DFT results

formula	symmetry	system	method	remark	result
Hf5Zr3Pt2Cu2	Cm	at 6 GPa	DFT-PBEsol	-	D(E) averaged from about 0.4 eV below to about 0.4 eV above E_F 0.641 states/eV per atom
wolframite indium orthotantalate	P2/c, #13	-2% [100] uniaxial strain	DFT-PBEsol	-	total (electronic + ionic) dielectric constant 17.7
tetragonal Pt₂Cu₃	I4/mmm, #139	-	EAM (force field)	doubtful: it relaxed to a cell whose proportions differ from the given one's by over 8%	lowest zone-center optical phonon frequency (negative if imaginary) 67.05 cm⁻¹
orthorhombic Ga₄AlAs₂Sb₃	Imm2, #44	biaxially strained by +2% in the (100) plane	CAM-B3LYP	-	calculated min. direct gap 3.175 eV
Cu2SnSe2Te	Imm2	-	DFT-r2SCAN	-	volumetric mass density 5.892 g/cm³; average nearest-neighbour interatomic distance 2.470 Å; a 4.164 Å; cell length b 12.31 Å; unit-cell edge length c 5.842 Å; average nearest-neighbor distance at the 4-coordinate Se site 2.460 Å
tetragonal ScPb₂TaO₆	P4/mbm, #127	ε = -3% along [100], all other strain components zero	DFT-HSE06	-	calculated band gap E_g 2.82 eV
tetragonal Ni₃Cd	I4/mmm, #139	magnetic ordering: ferromagnetic	AM05	-	net magnetic moment μ 0.21 μ_B/atom
cubic Ti₃Si	Fm-3m, #225	-	RPA@PBEsol	doubtful: it includes the strain energy of another functional's geometry	heat of formation -0.27 eV atom⁻¹
tetragonal ZnIn₂GeO₆	P4/mmm, #123	-	LAK	-	calculated band gap E_g 0.00 eV
monoclinic Zr₂MoSi₂	C2/m, #12	-	DFT-r2SCAN	-	B_0 158 GPa
tetragonal TaPd	P4/nmm, #129	-	DFT-PBEsol	-	D(E) averaged from about 0.2 eV below to about 0.2 eV above E_F 0.543 states/eV per atom; Fermi velocity averaged over the Fermi surface 4.530 10⁵ m/s
tetragonal MgB₂Se₄	I4/m, #87	-	DFT-r2SCAN	-	volumetric mass density 4.157 g/cm³; average nearest-neighbour interatomic distance 2.161 Å; a 7.223 Å; unit-cell edge length c 5.540 Å; average nearest-neighbor distance at the 2-coordinate Se site 2.073 Å